{"compound": "benzotriazole adsorbed on Ir(111), with a quarter layer of O in fcc hollows (2×2)", "system": "molecular adsorption, coverage 0.98 nm⁻²", "method": "r²SCAN+rVV10", "shortest adsorbate–surface N–Ir distance [Å]": 2.04, "closest H···O hydrogen-bonding contact, adsorbate N-H as donor [Å]": 1.73, "maximum change in N–H bond length upon adsorption [Å]": 0.024, "maximum change in C–N bond length upon adsorption [Å]": -0.013}
{"compound": "the reaction CH2OH* → CHOH* + H* on Co(0001)", "method": "r²SCAN+rVV10//rev-vdW-DF2", "remark": "the same calculation in rev-vdW-DF2 missed its lab check", "forward activation barrier from the adsorbed reactant [eV]": 0.59}